First-principles data

At the PET-OMat-S (machine-learned potential) level, AgAl7 (P4/mmm) shows a shear modulus (Hill average) of 17.72 GPa, a Young's modulus (Hill average) of 49.41 GPa, an elastic constant C11 of 104.0 GPa, an elastic constant C12 of 61.99 GPa, an elastic constant C13 of 65.18 GPa and an elastic constant C33 of 107.8 GPa.
According to PET-OMat-S (machine-learned potential), CdZnSnO4 (Imma) has a shear modulus (Hill average) of 51.49 GPa, a Young's modulus (Hill average) of 135.2 GPa, a Poisson's ratio (Hill average) of 0.312, a longitudinal speed of sound in a polycrystal of 5.436 km/s, a transverse speed of sound in a polycrystal of 2.839 km/s and an elastic Debye temperature of 398.2 K.
At the PET-OMat-S (machine-learned potential) level, BaAu2P2 (P21/m) shows a shear modulus (Hill average) of 22.22 GPa, a Young's modulus (Hill average) of 61.05 GPa, a Poisson's ratio (Hill average) of 0.374, a longitudinal speed of sound in a polycrystal of 3.470 km/s, a transverse speed of sound in a polycrystal of 1.559 km/s and an elastic Debye temperature of 188.1 K.
According to SevenNet-0 (machine-learned potential), BaHfAs2O8 (P-3) has a shear modulus (Hill average) of 24.59 GPa, a Young's modulus (Hill average) of 59.57 GPa, an elastic constant C11 of 63.98 GPa, an elastic constant C12 of 7.61 GPa, an elastic constant C13 of 26.41 GPa and an elastic constant C33 of 64.62 GPa.